First-principles data

Na2CdSnS4 in I-4, Ca substituting for Na (site 2 of 2), 1 in 8
functional: HSE06
remark: doubtful: it includes the strain energy of another functional's geometry
energy of substitution: -0.3 eV

Zr3Fe (100) surface in Cmcm, orthorhombic, 4.9 Å thick layer
functional: PBEsol
surface energy γ: 2.0 J/m^2

ThAsS (101) surface in P4/nmm, tetragonal, 14.3 Å thick layer
functional: r²SCAN
surface energy γ: 0.9 J/m^2

MnAl (manganese aluminum) in Pm-3m, cubic, Ta on the Al site (Ta(Al)), 1 out of 16
functional: r²SCAN
remark: doubtful
cell spin magnetic moment: 50.59 Bohr magnetons

CaAsP2 in P-1
functional: HSE06
calculated E_g: 0.4 eV

In2AlAs3 (10-10) surface in P63mc, hexagonal, 10.9 Å thick layer
functional: PBEsol
surface energy γ: 0.5 J/m^2

Mo2S2SeTe in Cm, monoclinic
functional: LDA
hole eff. mass (directional harmonic avg.): 1.117 m₀

MgCdSe2 in P-4m2, tetragonal, Bi on the Se site (Bi(Se)), 1 out of 16
functional: HSE06
energy of substitution: 3.4 eV